Simulation summary

Q: What does HSE06 hybrid DFT give for a CuPd₂Hf(110) slab (P4/mmm, No. 123) (7.1 Å thin film)?
A: The density of states within about 0.2 eV of the Fermi level is 0.295 states/eV per atom.

Task: estimate the HSE06 hybrid DFT result for a V₂Hf₂C₃(001) slab (C2/m, No. 12) (14.9 Å thin film).
Answer: density of states within about 0.2 eV of the Fermi level 0.185 states/eV per atom, spin polarisation near the Fermi level 39.99 % and largest spin moment on one atom 1.221 μB

Task: estimate the DFT (PBEsol) result for a Zn₆CaSr₅(010) slab (Cmmm, No. 65) (8.0 Å thin film).
Answer: density of states within about 0.2 eV of the Fermi level 0.935 states/eV per atom

Q: What does HSE06 hybrid DFT give for an Ag₈Au(100) slab (I4/mmm, No. 139) (12.9 Å thin film) (remark: doubtful)?
A: The density of states within about 0.2 eV of the Fermi level is 0.227 states/eV per atom.

Q: What does OFR2 give for Al₂Ga₄Ca₃ (C2/m, No. 12)?
A: The density of states within about 0.2 eV of the Fermi level is 0.365 states/eV per atom.

Task: estimate the WC result for RuB (P63/mmc).
Answer: density of states within about 0.2 eV of the Fermi level 0.260 states/eV per atom and mean Fermi velocity 6.581 10⁵ m/s

Task: estimate the r2SCAN meta-GGA result for AlPd₂ScSr (I4̄m2, No. 119).
Answer: density of states within about 0.2 eV of the Fermi level 0.641 states/eV per atom

Q: What does r2SCAN meta-GGA give for an Au₆PdMg(100) slab (I4/mmm, No. 139) (10.0 Å thin film) (remark: doubtful)?
A: The density of states within about 0.2 eV of the Fermi level is 0.325 states/eV per atom.